compound, symmetry, system, theory, result
Pb4SSeTe2, Pmm2, "S(Te)⁰ (site 1 of 2), 32-atom cell", GGA-PBEsol, computed HOMO-LUMO gap 0.152 eV
Ge4Si3, Cm, "v(Ge)⁰ (site 6 of 8), 42-atom cell", RPBE, computed HOMO-LUMO gap 0.000 eV
AlIn5N6, P3m1, "Al(In)⁰ (site 5 of 5), 36-atom cell", WC, computed HOMO-LUMO gap 0.044 eV
WSe2 (tungsten diselenide), -, "W(Se)⁰ in a sheet, 36-atom cell", HSE06, computed HOMO-LUMO gap 0.692 eV; maximum site-projected spin moment 1.546 μ_B